Calculated properties

At the scalar-relativistic r2SCAN level, an isolated pair of neutral Ni and Zr atoms (lowest electronic state found) shows a HOMO level at 0.25 Å separation of -4.59 eV, a HOMO level at 0.3 Å separation of -5.42 eV, a HOMO level at 0.35 Å separation of -6.43 eV, a HOMO level at 0.4 Å separation of -6.12 eV, a HOMO level at 0.45 Å separation of -4.49 eV and a HOMO level at 0.5 Å separation of -3.27 eV.

According to HSE06 ΔSCF on r2SCAN geometries, the (Si_Hf–Oᵢ) defect complex in HfZrO₄ [No. 7] (polar orthorhombic phase, Hf and Zr in alternate (001) planes, charge +2, on the O site with 2 Hf at 2.13 to 2.25 Å and 2 Zr at 2.13 to 2.26 Å, atom: O with 1 O at 1.48 Å, 1 Hf at 2.06 Å and 1 Zr at 2.21 Å, part of the defect) (remark: such values missed their lab check) has a ΔEB(O 1s) relative to the perfect-crystal O site average of 2.81 eV.

According to optB88-vdW//PBE0-D3(BJ), the gas-phase reaction CO → C + O (remark: not checked against measurements) has an enthalpy of reaction at 298 K of 1088.8 kJ mol⁻¹.

According to LAK, Sc₄BCl₆ [No. 55] (at the r2SCAN equilibrium geometry, lattice constants ordered c < a < b) has a mean Fermi velocity vF of 2.56 ×10⁵ m/s.

At the LC-ωPBE-D3(BJ)/SMD//B3LYP-D4 level, the aqueous SiF₃-GeH₃ + F⁻ reaction (Si–Ge cleavage, SiGe cluster model) (3 additional explicit water molecules, 1 M etchant, associative pathway, not the lowest path found) (remark: this method missed its lab check; rough, as a constrained structure stands in for a saddle; ωB97M-V's barriers for Ge and SiGe are far above those from measured etch rates) shows a Gibbs free energy of activation ΔG‡ at 25 °C for the greatest climb from the reactants or any previously reached minimum of 74.7 kJ mol⁻¹.

At the DFT-PBEsol level, the solute Sn on the (100) surface of Cu [Fm-3m] (unreconstructed, with the step along [011], on the vicinal (9 -1 1) surface with terraces 11.4 Å wide, one Sn per 7.6 Å of step, with Sn attached to the step as an adatom) (remark: converged only to about 0.04 eV) shows a work-function shift Δφ with respect to the clean surface of -0.05 eV.

At the RPBE on r2SCAN geometries level, the point defect Au_C in TiC [No. 225] (remark: not checked against measurements) shows a solution energy of Au relative to bulk Au and diamond of 4.61 eV.

According to RPBE//r2SCAN+rVV10, the etch step HBr(g) → Br (on 1 Zn) + H (on 1 O) (HBr splitting its H-Br bond, starting over Zn and O) on pristine (101̄0) facet of hexagonal wurtzite ZnO (1.34 nm² supercell) (remark: not checked against measurements) has an E_rxn (product minus isolated reactants) of -1.75 eV and an energy of the same dissociation (from the separated reactants to its lowest product found, which may be bonded otherwise than in the equation) of -1.83 eV.

At the r2SCAN-D4//ωB97X-D3(BJ) level, dissociative electron capture by gaseous Si(SH)₄ to form the Si(SH)₃⁻ anion and neutral SH (remark: not checked against measurements) shows a 0 K thermochemical limit for the reaction of 1.43 eV.

According to PBE0-D3(BJ), the gas-phase reaction MoHCl3 → MoCl2 + HCl (remark: not checked against measurements; the products need a change of spin) has an enthalpy of activation at 298 K (one step) of 249.0 kJ mol⁻¹ and an activation entropy ΔS‡ at T = 298 K and p = 1 bar for a single step of 29 J/(mol K).

At the DFT-r2SCAN level, interstitial hydrogen atom at an I₂-type stacking fault on (0001) in Zr [No. 194] shows a nearest-neighbour distance of H at the lowest-energy site in the fault of 2.03 Å, a distance between H and its closest neighboring atom, far from the fault of 2.016 Å and a defect relaxation volume away from the fault, in the bulk-like region of 3.6 Å^3.

According to HSE06 (partly with r2SCAN force constants) + T-matrix and Boltzmann transport, the point defect Li_Mg in periclase (MgO) (q = -1, defect density 1×10²⁰ cm⁻³, without phonon-carrier scattering) (remark: the same calculation in r2SCAN missed its lab check on dopants that give free carriers; the defect's scattering is probably a little low) has a relative reduction in κph (300 K) of 8.6 % and an additional thermal resistivity at 300 K of 1.7 m K/kW.